Calculated properties

## Hf₀.₅Zr₀.₅O₂ (polar orthorhombic Pca2₁) doped with Al on 6.25% of the cation sublattice and charge-balanced by vacancies on 1.56% of O sites, (111) epitaxial film, biaxial strain of +1%, alloy modelled by one Hf₁₅Zr₁₅Al₂O₆₃ SQS, spatially uniform switching where the spacer layers turn polar and the polar layers turn into spacers
r2SCAN meta-GGA results
remark: not checked against measurements
energy of the reversed state relative to the start, with the dopants left in place: 23.4 meV per formula unit
spontaneous polarization (half the charge switched along c): 37.9 μC/cm²

## polar orthorhombic (Pca21) HfO2 with Si on 6.25% of the cation sites, (111) film at -2% biaxial strain, one quasi-random Hf30Si2O64 cell, uniform polarization reversal with the polar and spacer layers swapping roles
r2SCAN meta-GGA results
remark: not checked against measurements
energy of the reversed state relative to the start, with the dopants left in place: 0.0 meV per formula unit
spontaneous polarization (half the charge switched along c): 40.7 μC/cm²

## polar orthorhombic (Pca21) HfO2 with Ce on 12.5% of the cation sites, with the dopants clustered on neighbouring sites, stress-free, Hf28Ce4O64 cell, uniform polarization reversal with the polar and spacer layers swapping roles
r2SCAN meta-GGA results
remark: not checked against measurements
energy of the reversed state relative to the start, with the dopants left in place: 10.1 meV per formula unit
spontaneous polarization (half the charge switched along c): 46.0 μC/cm²

## polar orthorhombic (Pca21) HfO2 with Y on 12.5% of the cation sites and compensating vacancies on 3.12% of the O sites, with the dopants filling adjacent cation planes in turn, normal to the polar phase's a axis, stress-free, Hf28Y4O62 cell, uniform polarization reversal with oxygen crossing the cation planes, through Pbcm
DFT (PBEsol) results
remark: not checked against measurements
energy of the reversed state relative to the start, with the dopants left in place: 33.6 meV per formula unit
spontaneous polarization (half the charge switched along c): 67.8 μC/cm²

## charge-compensated La/Al co-doped polar orthorhombic Hf₀.₅Zr₀.₅O₂ (Pca2_1) with La on 3.12% and Al on 3.12% of cation sites and vacancies on 1.56% of O sites, zero stress, single Hf₁₅Zr₁₅LaAlO₆₃ SQS cell, homogeneous polarization switching with polar and spacer layers interchanged
DFT (PBEsol) results
remark: not checked against measurements
energy of the reversed state relative to the start, with the dopants left in place: 15.2 meV per formula unit
spontaneous polarization (half the charge switched along c): 47.9 μC/cm²

## charge-compensated Y/Sc co-doped polar orthorhombic HfO₂ (Pca2_1) with Y on 3.12% and Sc on 3.12% of cation sites and vacancies on 1.56% of O sites, zero stress, single Hf₃₀YScO₆₃ SQS cell, homogeneous polarization switching with polar and spacer layers interchanged
DFT-LDA results
remark: not checked against measurements
energy of the reversed state relative to the start, with the dopants left in place: 19.0 meV per formula unit
spontaneous polarization (half the charge switched along c): 53.2 μC/cm²

## polar orthorhombic (Pca21) Hf0.5Zr0.5O2 with Lu on 12.5% of the cation sites and Nb on 12.5% of the cation sites, stress-free, one quasi-random Hf12Zr12Lu4Nb4O64 cell, uniform polarization reversal with the polar and spacer layers swapping roles
DFT-LDA results
remark: not checked against measurements
energy of the reversed state relative to the start, with the dopants left in place: -4.3 meV per formula unit
spontaneous polarization (half the charge switched along c): 57.0 μC/cm²

## Hf₀.₅Zr₀.₅O₂ (Pca2₁) doped with Si at 6.25% of the cation sublattice, zero stress, single Hf₁₅Zr₁₅Si₂O₆₄ SQS cell, homogeneous polarization switching with polar and spacer layers interchanged
r²SCAN+rVV10 results
remark: not checked against measurements
energy of the reversed state relative to the start, with the dopants left in place: -2.3 meV per formula unit
spontaneous polarization (half the charge switched along c): 40.6 μC/cm²

## ZrO₂ (polar orthorhombic Pca2₁) doped with Sc on 12.5% of the cation sublattice and charge-balanced by vacancies on 3.12% of O sites, zero stress, single Zr₂₈Sc₄O₆₂ SQS, homogeneous polarization switching via the tetragonal phase
r²SCAN+rVV10 results
remark: not checked against measurements; the polar phase is strongly distorted
energy of the reversed state relative to the start, with the dopants left in place: 6.1 meV per formula unit
spontaneous polarization (half the charge switched along c): 39.4 μC/cm²

## Pca2₁ HfO₂ with an uncompensated oxygen-vacancy concentration of 1.56% of the O sublattice, polar–spacer layer exchange pathway, uniform ferroelectric switching in a Hf₃₂O₆₃ supercell at zero stress
DFT-LDA results
remark: not checked against measurements
energy of the reversed state relative to the start, with the dopants left in place: 7.2 meV per formula unit
spontaneous polarization (half the charge switched along c): 57.5 μC/cm²

## HfO₂ in the polar orthorhombic Pca2_1 structure with Zr replacing 50% of the cations, the dopants filling adjacent (001) cation planes of the polar phase in turn, polar–spacer layer exchange pathway, uniform ferroelectric switching in a Hf₁₆Zr₁₆O₆₄ supercell at zero stress
DFT-LDA results
remark: not checked against measurements
energy of the reversed state relative to the start, with the dopants left in place: 0.0 meV per formula unit
spontaneous polarization (half the charge switched along c): 56.6 μC/cm²

## HfO₂ (polar orthorhombic Pca2₁) doped with Sb on 18.8% of the cation sublattice and charge-balanced by vacancies on 4.69% of O sites, zero stress, single Hf₂₆Sb₆O₆₁ SQS cell, homogeneous polarization switching with polar and spacer layers interchanged
r²SCAN+rVV10 results
remark: not checked against measurements
energy of the reversed state relative to the start, with the dopants left in place: 48.6 meV per formula unit
spontaneous polarization (half the charge switched along c): 34.5 μC/cm²